{"compound": "orthorhombic InOBr (indium oxybromide)", "space_group": "No. 59", "system": "+4.5% [010] uniaxial strain", "method": "PET-OMat-S+D3(BJ) (machine-learned potential)", "lowest optical phonon at the zone centre (negative if imaginary) [cm⁻¹]": 49.67}
{"compound": "GeSi3O8", "space_group": "C2", "method": "r²SCAN", "lowest optical phonon at the zone centre (negative if imaginary) [cm⁻¹]": 60.91}
{"compound": "rhombohedral CdZnSeTe", "space_group": "No. 160", "system": "-3.6% biaxial strain parallel to (10-10)", "method": "Stillinger-Weber (force field)", "lowest optical phonon at the zone centre (negative if imaginary) [cm⁻¹]": 68.13}
{"compound": "trigonal Mg2ZnO3", "space_group": "No. 164", "method": "SevenNet-0 (machine-learned potential)", "lowest optical phonon at the zone centre (negative if imaginary) [cm⁻¹]": 133.1}
{"compound": "tetragonal Si3C", "space_group": "No. 115", "system": "+3.6% (001) biaxial strain, out-of-plane dimension fixed", "method": "Tersoff (force field)", "lowest optical phonon at the zone centre (negative if imaginary) [cm⁻¹]": 332.0}
{"compound": "Mo3S4Se2", "system": "sheet, -1% biaxial strain in its plane", "method": "DFT-LDA", "lowest optical phonon at the zone centre (negative if imaginary) [cm⁻¹]": 116.5}
{"compound": "α-stannous oxide", "method": "PBE+D3(BJ)", "lowest optical phonon at the zone centre (negative if imaginary) [cm⁻¹]": 110.9}
{"compound": "IrCo3GeSi3", "space_group": "R3", "system": "at 7.5 GPa", "method": "GGA-PBE", "lowest optical phonon at the zone centre (negative if imaginary) [cm⁻¹]": 142.1}
{"compound": "SrCd2As2", "space_group": "P-3m1", "system": "+2.4% biaxial strain in the (0001) plane", "method": "PBE+D3", "lowest optical phonon at the zone centre (negative if imaginary) [cm⁻¹]": 57.22}
{"compound": "GaAlSb2", "space_group": "P3m1", "system": "+0.5% uniaxial strain along [1-100]", "method": "PET-OMat-S+D3(BJ) (machine-learned potential)", "lowest optical phonon at the zone centre (negative if imaginary) [cm⁻¹]": 40.40}
{"compound": "orthorhombic PdCuNiSn", "space_group": "No. 31", "method": "MACE-MPA-0 (machine-learned potential)", "lowest optical phonon at the zone centre (negative if imaginary) [cm⁻¹]": 80.33}
{"compound": "tetragonal Ge3C", "space_group": "No. 115", "method": "PET-MAD-S 1.6 (machine-learned potential)", "lowest optical phonon at the zone centre (negative if imaginary) [cm⁻¹]": 123.6}
{"compound": "Ni3Sn2Sb2", "space_group": "Cm", "method": "SevenNet-0 (machine-learned potential)", "lowest optical phonon at the zone centre (negative if imaginary) [cm⁻¹]": 64.04}
{"compound": "B2 AuMg", "space_group": "Pm-3m", "system": "+2.4% uniaxial strain along [001]", "method": "GGA-PBE", "lowest optical phonon at the zone centre (negative if imaginary) [cm⁻¹]": 185.8}
{"compound": "tetragonal FeS (ferrous sulfide)", "space_group": "No. 129", "system": "+1.6% (001) biaxial strain, out-of-plane dimension fixed", "method": "DFT-LDA", "remark": "doubtful: differences from other cells or methods may come from unequal k-meshes, smearings or other settings", "lowest optical phonon at the zone centre (negative if imaginary) [cm⁻¹]": 256.8}
{"compound": "cubic ordered Zr0.5Ti0.5Ir2", "space_group": "No. 216", "method": "PET-OMAD-S (machine-learned potential)", "lowest optical phonon at the zone centre (negative if imaginary) [cm⁻¹]": -104.2}